C_O accompanied by added H near the interface of an a-SiO₂ layer on a-InGaZnO₄ (model #2) (in the amorphous InGaZnO₄, 1.9 Å away from interface 1) was studied in TASK (remark: one site in one model; shallow levels aren't counted; the passivant doesn't stay bonded at the defect; includes a wider rearrangement of the stack; its depth differs with its charge), where its stable defect charge at E_F − E_V = 0, with E_V that of a-InGaZnO₄ equals 7 e and its most stable charge state when E_F lies at the CBM of a-InGaZnO₄ equals -1 e.
C_O with added H near the a-HfO₂/a-InGaZnO₄ interface (in the amorphous InGaZnO₄, 3.7 Å away from interface 2) was studied in HISS (remark: one site in one model; shallow levels aren't counted; the passivant doesn't stay bonded at the defect; includes a wider rearrangement of the stack; its depth differs with its charge), where its stable defect charge at E_F − E_V = 0, with E_V that of a-InGaZnO₄ equals 7 e and its most stable charge state when E_F lies at the CBM of a-InGaZnO₄ equals 5 e.